Simulation summary

solid Ga(C10H18NO2)2Cl (C10H18NO2 has SMILES CCOCCCN=C(C)C=C(C)[O-]), molecular crystal, space group P21/c, 4 formula units per primitive cell / PBE0-D4//rev-vdW-DF2 (remark: the same calculation in rev-vdW-DF2 missed its lab check on differences between like compounds) / static sublimation energy (no vibrations) 157.4 kJ/mol / sublimation enthalpy at 298 K (estimated as the static energy minus 2RT) 152.4 kJ/mol / D4 dispersion part of the static sublimation energy 169.3 kJ/mol
solid Sn(StBu)4, molecular crystal, space group P-421c, 2 formula units per primitive cell / rev-vdW-DF2 (remark: this method missed its lab check on differences between like compounds; this functional's sublimation energies depend on the pseudopotentials) / static sublimation energy (no vibrations) 143.0 kJ/mol / sublimation enthalpy at 298 K 139.5 kJ/mol / energy to separate the crystal into unrelaxed molecules 147.5 kJ/mol / energy change of a free molecule on relaxing from its shape in the crystal -4.5 kJ/mol
W(C2H4)2(CO)4 crystal, molecular crystal, space group Aea2, 2 formula units per primitive cell / r2SCAN+rVV10//rev-vdW-DF2 (remark: the same calculation in rev-vdW-DF2 missed its lab check on differences between like compounds) / static sublimation energy (no vibrations) 84.8 kJ/mol / sublimation enthalpy at 298 K 79.1 kJ/mol
sublimation Zn2(C8H18NO)2(Et)2(s) → Zn2(C8H18NO)2(Et)2(g) (C8H18NO has SMILES CC(CN(C)C)C(C)(C)[O-]), molecular crystal, space group P21/c, 2 formula units per primitive cell / r2SCAN+rVV10//rev-vdW-DF2 (remark: the same calculation in rev-vdW-DF2 missed its lab check on differences between like compounds) / static sublimation energy (no vibrations) 143.8 kJ/mol / sublimation enthalpy at 298 K 140.5 kJ/mol
solid Sn(C7H5O2)(Me)3 (C7H5O2 has SMILES O=c1cccccc1[O-]), molecular crystal, space group P21/c, 4 formula units per primitive cell / r2SCAN+rVV10//rev-vdW-DF2 (remark: the same calculation in rev-vdW-DF2 missed its lab check on differences between like compounds) / static sublimation energy (no vibrations) 107.5 kJ/mol / sublimation enthalpy at 298 K (estimated as the static energy minus 2RT) 102.5 kJ/mol
solid Mo(C11H19N2)2(NtBu)2 (C11H19N2 has SMILES CC(C)(C)c1cc(C(C)(C)C)[n-]n1), molecular crystal, space group P21/c, 4 formula units per primitive cell / rev-vdW-DF2 (remark: this method missed its lab check on differences between like compounds; this functional's sublimation energies depend on the pseudopotentials) / static sublimation energy (no vibrations) 152.7 kJ/mol / sublimation enthalpy at 298 K (estimated as the static energy minus 2RT) 147.7 kJ/mol / energy to separate the crystal into unrelaxed molecules 158.1 kJ/mol / energy change of a free molecule on relaxing from its shape in the crystal -5.4 kJ/mol
solid Cu(C8H15N2)2 (C8H15N2 has SMILES CC[N-]C(C)=CC(C)=NC), molecular crystal, space group P-1, 4 formula units per primitive cell / rev-vdW-DF2 (remark: this method missed its lab check on differences between like compounds; this functional's sublimation energies depend on the pseudopotentials) / static sublimation energy (no vibrations) 134.4 kJ/mol / sublimation enthalpy at 298 K (estimated as the static energy minus 2RT) 129.4 kJ/mol / energy to separate the crystal into unrelaxed molecules 137.3 kJ/mol / energy change of a free molecule on relaxing from its shape in the crystal -3.0 kJ/mol
Y(C5H5)3 crystal, molecules joined by long bonds, space group P21/c, 8 formula units per primitive cell, hypothetical packing copied from the Ho analogue / PBE0-D4//rev-vdW-DF2 (remark: the same calculation in rev-vdW-DF2 missed its lab check on differences between like compounds) / static sublimation energy (no vibrations) 110.3 kJ/mol / sublimation enthalpy at 298 K (estimated as the static energy minus 2RT) 105.3 kJ/mol / D4 dispersion part of the static sublimation energy 111.7 kJ/mol
sublimation 1/2 Rh2(cod)2Cl2(s) → RhC8ClH12(g), molecular crystal, space group P21/c, 4 formula units per primitive cell / r2SCAN-D4//rev-vdW-DF2 (remark: the same calculation in rev-vdW-DF2 missed its lab check on differences between like compounds) / static sublimation energy (no vibrations) 183.5 kJ/mol / sublimation enthalpy at 298 K (estimated as the static energy minus 2RT) 178.6 kJ/mol
solid In(iPr-guan)3, molecular crystal, space group P-1, 2 formula units per primitive cell / PBE0-D4//rev-vdW-DF2 (remark: the same calculation in rev-vdW-DF2 missed its lab check on differences between like compounds) / static sublimation energy (no vibrations) 120.0 kJ/mol / sublimation enthalpy at 298 K 116.4 kJ/mol / D4 dispersion part of the static sublimation energy 153.0 kJ/mol
the sublimation Ag2(thd)2(PEt3)2(s) → Ag2(thd)2(PEt3)2(g), molecular crystal, space group P-1, 2 formula units per primitive cell / r2SCAN-D4//rev-vdW-DF2 (remark: the same calculation in rev-vdW-DF2 missed its lab check on differences between like compounds) / static sublimation energy (no vibrations) 175.6 kJ/mol / sublimation enthalpy at 298 K (estimated as the static energy minus 2RT) 170.6 kJ/mol / D4 dispersion part of the static sublimation energy 128.7 kJ/mol
solid Zr(C8H13O3)4 (C8H13O3 has SMILES CC([O-])=CC(=O)OC(C)(C)C), molecular crystal, space group I41/a, 2 formula units per primitive cell / PBE0-D4//rev-vdW-DF2 (remark: the same calculation in rev-vdW-DF2 missed its lab check on differences between like compounds) / static sublimation energy (no vibrations) 166.9 kJ/mol / sublimation enthalpy at 298 K 162.7 kJ/mol / D4 dispersion part of the static sublimation energy 184.4 kJ/mol